W2MoSi (space group P42/mmc)
functional: PBEsol
heat of formation: -0.2 eV per atom

Li3H3P2 (space group Pm)
functional: DD-r2SCANH
theoretical band gap: 3.5 eV

Ti2W (space group Cmcm)
functional: PBEsol
density of states within about 0.2 eV of the Fermi energy: 1.317 states/eV per atom

Hf2ZrNi (space group P4/mmm)
functional: PBEsol
remark: without LO-TO splitting
top zone-centre optical mode: 192 1/cm